[DFT (r2SCAN)] amorphous InGaZnO4 (cooled at 270 K/ps), Zn atom (bonded to 4 O; 3.36 Å from the defect) at interstitial H (charge -1; as a hydroxyl; nearest metals Zn at 2.5 Å, In at 2.7 Å, Ga at 2.9 Å, In at 3.0 Å and In at 3.0 Å) (remark: not checked against measurements; a learned potential made the glass; it may ionize in a larger cell; metals trap two of the electrons, and in HSE06 such forms are almost never as stable as charge +1; without the cell's charged background, about 0.2 eV higher per unit of positive charge; with the core hole its sign may differ): initial-state chemical shift of the Zn 1s binding energy from its mean in the defect-free film = 0.09 eV, initial-state Zn 1s core-level binding energy shift relative to the same atom in the defect-free structure = 0.05 eV